compound	symmetry	system	functional	calculated band gap [eV]
Ni6SnSb	P-6m2	1 + 1 superlattice	HSE06	0.0
Ta2Nb2Mn3Fe	Pmm2	2 + 2 superlattice	PBEsol	0.0
Mg4NiPdAl2	P-3m1	2 + 2 superlattice	HSE06	0.0
AgInSeS	Pm	1 + 1 superlattice	AM05	0.0